Simulation summary

Formula & Symmetry & Case & Method & Remark & Result \\
\hline
NH2 adsorbed on Ir(211) precovered with 14.6 F per nm² & - & 1.09 nm² cell & rev-vdW-DF2 & the layer rearranges into a higher form than its reference, and a lower one may exist; the layer has a lower arrangement that the search missed & net Bader charge on the adsorbate -0.01 e; work function change on adsorption -0.74 eV; highest harmonic wavenumber of the adsorbate 3378 cm-1 \\
α-quartz SiO2 & - & Ge–H defect pair (Ge(Si)–H(i)), overall spin moment 0 μB when the defect charge is +1, 1 μB when it is 0 & r²SCAN & it has rearranged away from the named sites; one charge is never the lowest (negative U); one vibration describes it poorly; the carrier changes its orbital on the way; from an extrapolated curve; such barriers missed their lab check, and real ones can be far lower & Marcus capture barrier (electron capture at charge +1) 0.03 eV; Marcus capture barrier (hole capture at charge 0) 0.04 eV \\
Ga2O3 (amorphous) & - & random O atom, defectless & r²SCAN with half a core hole & such values missed their lab check; a learned potential made the glass & centroid of the O K-edge absorption (over 528 to 548 eV, with 1 eV broadening, calibrated to ZnO's measured peak, mean over the 56 sites where it's bonded to 3 Ga) 539.46 eV; centroid of the O K-edge absorption (over 528 to 548 eV, with 1 eV broadening, calibrated to ZnO's measured peak, mean over the 5 sites where it's bonded to 4 Ga) 539.45 eV \\
perovskite-type PbTiO3 & - & biaxially strained (110) film, ε = 0%, space group P1 & GGA-PBEsol & not checked against measurements & strain energy relative to the stress-free cell 29.0 meV per formula unit; mean in-plane stress (positive if tensile) 2.4 GPa \\
an As vacancy near the interface of HfO2 on GaAs(110) & - & 0.9 Å into the GaAs from interface 1, the upper (110) face of GaAs against HfO2, at a site bonded to 3 Ga + 1 Hf & HISS & one site in one model; includes a wider rearrangement of the stack; not converged with the cell's size; the same calculation in HSE06 missed its lab check & transition level above valence band of GaAs (+1/-1) 0.89 eV \\
Pd solute at the Σ19 (116)/[1-10] symmetrical tilt grain boundary of bcc Mo & - & Mo substitutional site, 0.9 Å off the boundary plane, 1 solute/0.61 nm² & r²SCAN & this method missed its lab check & segregation energy from a substitutional site in bulk Mo (negative if bound) -1.06 eV \\
trigonal Te & P3121 & interstitial Cr & HSE & an unsure finite-size correction; a lower state may be missing; spin-orbit coupling matters here, and is left out; less sure for a partly filled d or f shell; this method missed its lab check & transition level below conduction band (+1/0) 0.01 eV \\
amorphous oxide with a metal composition of In:Ga:Zn = 3:1:1 & - & O atom (bonded to 2 In and 2 Zn; 3.07 Å from the defect) at interstitial H (charge -1; as a hydroxyl; nearest metals In at 2.3 Å, Zn at 2.3 Å, Zn at 2.6 Å, In at 2.7 Å and In at 2.8 Å) & LAK on r²SCAN geometries & such values missed their lab check; a learned potential made the glass; it may ionize in a larger cell; metals trap two of the electrons, and in HSE06 such forms are almost never as stable as charge +1 & quadrupole coupling C_Q of ¹⁷O 3.98 MHz \\